crystal & space group & system & functional & remark & result \\
\hline
orthorhombic K$_4$SrSi$_3$O$_9$ & #40 & - & DFT-r2SCAN & - & maximum electronic contribution to the Pockels coefficient 0.15 pm/V \\
rhombohedral Y$_3$AlO$_6$ & #148 & calculated at 300 K & DFT-r2SCAN & - & lattice thermal conductivity (κ$_l$) along [100] 10 W/(m·K); lattice thermal conductivity along the b axis 10 W/(m·K); lattice part of the thermal conductivity along c 8.7 W/(m·K) \\
rhombohedral K$_2$Ge(IO$_3$)$_6$ & #148 & calculated at 600 K & DFT-r2SCAN & - & wavenumber below which vibrational modes carry 50% of the heat current 38 cm⁻¹; wavenumber below which vibrational modes carry 90% of the heat current 200 cm⁻¹ \\
monoclinic ZrMoO$_5$ & #15 & free carriers (electrons) & HSE06 with spin–orbit coupling & - & absolute Seebeck coefficient S(T = 300 K) at doping level N = 1e+18 cm⁻³ -529 μV K⁻¹; absolute Seebeck coefficient S(T = 300 K) at doping level N = 1e+19 cm⁻³ -333 μV K⁻¹; absolute Seebeck coefficient S(T = 300 K) at doping level N = 1e+20 cm⁻³ -156 μV K⁻¹; absolute Seebeck coefficient S(T = 300 K) at doping level N = 1e+21 cm⁻³ -60 μV K⁻¹ \\
orthorhombic InOF & #70 & - & DFT-r2SCAN & has imaginary modes & largest imaginary phonon frequency -25 cm⁻¹; maximum phonon frequency 618 cm⁻¹ \\
orthorhombic TiSnS$_3$ & #62 & holes & HSE06 with spin–orbit coupling & - & absolute Seebeck coefficient S(T = 300 K) at doping level N = 1e+18 cm⁻³ 473 μV K⁻¹; absolute Seebeck coefficient S(T = 300 K) at doping level N = 1e+19 cm⁻³ 278 μV K⁻¹; absolute Seebeck coefficient S(T = 300 K) at doping level N = 1e+20 cm⁻³ 107 μV K⁻¹; absolute Seebeck coefficient S(T = 300 K) at doping level N = 1e+21 cm⁻³ 21 μV K⁻¹ \\
orthorhombic SrMgH$_4$ & #36 & calculated at 300 K & DFT-r2SCAN & - & median free path ℓ of the phonons that carry heat 35 nm; thermal-conductivity-weighted median phonon group velocity 3.3 km/s; median relaxation time of heat-carrying phonons 9.9 ps \\
orthorhombic Dy$_3$GaO$_6$ & #36 & - & DFT-r2SCAN & - & ν of the strongest IR band 319 cm⁻¹; band strength A of the most intense IR absorption 1505 km/mol; total infrared absorption intensity 7117 km/mol; highest polar longitudinal optical phonon frequency 687 cm⁻¹ \\